Calculated properties

We ran harmonic transition-state theory on r²SCAN+rVV10//rev-vdW-DF2 on the surface reaction Si₃H₈(ads) + F(ads) → SiH₃SiH₂SiH₂(ads) + HF(ads) on Si/Ti-terminated Ti₅Si₃(0001) (remark: the same calculation in rev-vdW-DF2 missed its lab check on barriers; run without spin, with rev-vdW-DF2's change with spin added; the program warned about an electronic state; a much lower path may exist; only an estimate, as no saddle converged) and found that its log10 of the forward rate constant in s⁻¹ (200 °C, per site at unit coverages) is -13.1, its log10 of the forward rate constant in s⁻¹ (300 °C, per site at unit coverages) is -8.5 and its log10 of the forward rate constant in s⁻¹ (400 °C, per site at unit coverages) is -5.3.

We ran harmonic transition-state theory on RPBE//rev-vdW-DF2 on Ni(C₂H₅)Cl* → Ni(C₂H₄)Cl* + H* on the Al-terminated NiAl(100) surface (remark: the barrier may be too low, as DFT didn't follow the whole path) and found that its log10 of the forward rate constant in s⁻¹ (200 °C) is 9.3, its log10 of the forward rate constant in s⁻¹ (300 °C) is 9.9, its log10 of the forward rate constant in s⁻¹ (400 °C) is 10.4 and its log10 of the backward rate constant in s⁻¹ (300 °C, per site at unit coverages) is 7.2.

We ran harmonic transition-state theory on optB88-vdW//rev-vdW-DF2 on the reaction Ni(CH2CHCH2)(Cp)* → Ni(CH2CHCH2)* + (Cp)* on Ni/Si-terminated NiSi(111) precovered with 7.8 Ni per nm² (1.16 nm² surface supercell) (remark: the same calculation in rev-vdW-DF2 missed its lab check on clean surfaces' barriers; an adsorbed state may be short-lived; only an estimate, as no saddle converged; may be too fast, as any rise to the separated fragments isn't counted) and found that its log10 of the forward rate constant in s⁻¹ (200 °C) is 12.2, its log10 of the forward rate constant in s⁻¹ (300 °C) is 12.3 and its log10 of the forward rate constant in s⁻¹ (400 °C) is 12.4.

When the reaction AlH2(Me-amd)* → AlH2* + Me-amd* on Al/Ru-terminated RuAl(110) (Me-amd: N,N'-dimethylacetamidinate) is calculated with harmonic transition-state theory on rev-vdW-DF2 (remark: this method missed its lab check on barriers; only an estimate, as no saddle converged; further bonds break past the saddle), the log10 of the forward rate constant in s⁻¹ (200 °C) is -6.1, the log10 of the forward rate constant in s⁻¹ (300 °C) is -3.4, the log10 of the forward rate constant in s⁻¹ (400 °C) is -1.4, the log10 of the backward rate constant in s⁻¹ (300 °C, per site at unit coverages) is 5.5 and the log10 of the reaction probability per collision from the gas (300 °C) is 0.0.

We ran harmonic transition-state theory on rev-vdW-DF2 on the reaction Al(CH3)(Cp)* → Al(Cp)* + CH3* on Al/Cu-terminated η2-CuAl(001) (axes b < c < a) (remark: this method missed its lab check on barriers) and found that its log10 of the forward rate constant in s⁻¹ (200 °C) is 9.3, its log10 of the forward rate constant in s⁻¹ (300 °C) is 10.1, its log10 of the forward rate constant in s⁻¹ (400 °C) is 10.7 and its log10 of the backward rate constant in s⁻¹ (300 °C, per site at unit coverages) is 8.7.

We ran harmonic transition-state theory on optB88-vdW//rev-vdW-DF2 on C₂H₅* dissociation to C₂H₄* + H* at the (100) surface of iridium (remark: the same calculation in rev-vdW-DF2 missed its lab check on barriers) and found that its log10 of the forward rate constant in s⁻¹ (200 °C) is 9.6, its log10 of the forward rate constant in s⁻¹ (300 °C) is 10.1, its log10 of the forward rate constant in s⁻¹ (400 °C) is 10.4 and its log10 of the backward rate constant in s⁻¹ (300 °C, per site at unit coverages) is 5.3.

When the reaction Ru(EtCp)2* + O* → Ru(EtCp)* + cyclo[C(CH2CH3)CHCH(O)CHCH]* on Ru(10-11) is calculated with harmonic transition-state theory on RPBE//rev-vdW-DF2 (remark: only an estimate, as no saddle converged), the log10 of the forward rate constant in s⁻¹ (200 °C, per site at unit coverages) is -3.6, the log10 of the forward rate constant in s⁻¹ (300 °C, per site at unit coverages) is -0.6, the log10 of the forward rate constant in s⁻¹ (400 °C, per site at unit coverages) is 1.6 and the log10 of the backward rate constant in s⁻¹ (300 °C, per site at unit coverages) is -9.7.

We ran harmonic transition-state theory on rev-vdW-DF2 on the loss of one H atom from adsorbed (CH₃)₃CNH₂ to the Rh(111) surface, leaving CH₃C(CH₂)(CH₃)NH₂* and H*, at a chlorine precoverage of 6.0 atoms per nm² (1.01 nm² surface supercell) (remark: this method missed its lab check on clean surfaces' barriers; the barrier may be too high, as the path starts above the reactants' lowest state; may be too fast, as any rise to the separated fragments isn't counted) and found that its log10 of the forward rate constant in s⁻¹ (200 °C) is 5.7, its log10 of the forward rate constant in s⁻¹ (300 °C) is 6.9 and its log10 of the forward rate constant in s⁻¹ (400 °C) is 7.7.

When the dissociation of adsorbed CH₃CH₂I into adsorbed CH₂CH₂I and H on PF₃-precovered Mo(110) (3.6 PF₃ per nm²) (1.12 nm² surface supercell) is calculated with harmonic transition-state theory on optB88-vdW//rev-vdW-DF2 (remark: the same calculation in rev-vdW-DF2 missed its lab check on clean surfaces' barriers; the saddle is mainly another motion than the bond's breaking; further bonds break past the saddle), the log10 of the forward rate constant in s⁻¹ (200 °C) is 9.9, the log10 of the forward rate constant in s⁻¹ (300 °C) is 10.3, the log10 of the forward rate constant in s⁻¹ (400 °C) is 10.6 and the log10 of the backward rate constant in s⁻¹ (300 °C, per site at unit coverages) is 7.9.

We ran harmonic transition-state theory on rev-vdW-DF2 on the reaction Hf(N(CH3)2)CpN* + H* → HfCpN* + HN(CH3)2* on Hf/N-terminated HfN(100) (remark: this method missed its lab check on barriers; the saddle is only one stage's, and another may be higher; DFT didn't follow the whole path) and found that its log10 of the forward rate constant in s⁻¹ (200 °C, per site at unit coverages) is -10.2, its log10 of the forward rate constant in s⁻¹ (300 °C, per site at unit coverages) is -5.9, its log10 of the forward rate constant in s⁻¹ (400 °C, per site at unit coverages) is -2.9 and its log10 of the backward rate constant in s⁻¹ (300 °C, per site at unit coverages) is 7.0.

We ran harmonic transition-state theory on optB88-vdW//rev-vdW-DF2 on the reaction Mo(N(CH3)2)4* → Mo(N(CH3)2)3* + N(CH3)2* on Si-terminated tetragonal MoSi2(112) precovered with 3.6 N(CH3)2 per nm² (1.65 nm² cell) (remark: the same calculation in rev-vdW-DF2 missed its lab check on clean surfaces' barriers; may be too fast, as any rise to the separated fragments isn't counted) and found that its log10 of the forward rate constant in s⁻¹ (200 °C) is -4.2, its log10 of the forward rate constant in s⁻¹ (300 °C) is -1.5, its log10 of the forward rate constant in s⁻¹ (400 °C) is 0.4 and its log10 of the reaction probability per collision from the gas (300 °C, if the layer doesn't block it) is -12.0.

We ran harmonic transition-state theory on RPBE//rev-vdW-DF2 on AlHF* dissociation to AlF* + H* at the (111) surface of platinum (remark: the saddle is mainly another motion than the bond's breaking) and found that its log10 of the forward rate constant in s⁻¹ (200 °C) is 12.1, its log10 of the forward rate constant in s⁻¹ (300 °C) is 12.2, its log10 of the forward rate constant in s⁻¹ (400 °C) is 12.3 and its log10 of the backward rate constant in s⁻¹ (300 °C, per site at unit coverages) is 0.7.

When cleavage of SiH₂I₂* into SiHI₂* + H* on a Mo₃Si(110) slab terminated by Si and pre-covered by 3.7 PF₃ per nm² (1.35 nm² surface supercell) is calculated with harmonic transition-state theory on RPBE//rev-vdW-DF2 (remark: the layer rearranges into a higher form than its reference, and a lower one may exist; the saddle is mainly another motion than the bond's breaking; the reactant is unbound in this method, so this means little), the log10 of the forward rate constant in s⁻¹ (200 °C) is 12.4, the log10 of the forward rate constant in s⁻¹ (300 °C) is 12.4 and the log10 of the forward rate constant in s⁻¹ (400 °C) is 12.4.

When the decomposition of Co(CO)₄* to Co(CO)₃* + CO* on the (100) face of CoSi terminated by both cobalt and silicon and carrying 20.5 Co adatoms per square nanometer (1.17 nm² surface supercell) is calculated with harmonic transition-state theory on rev-vdW-DF2 (remark: this method missed its lab check on clean surfaces' barriers; an adsorbed state may be short-lived; it may split as it lands; may be too fast, as any rise to the separated fragments isn't counted), the log10 of the forward rate constant in s⁻¹ (200 °C) is 12.4, the log10 of the forward rate constant in s⁻¹ (300 °C) is 12.5 and the log10 of the forward rate constant in s⁻¹ (400 °C) is 12.6.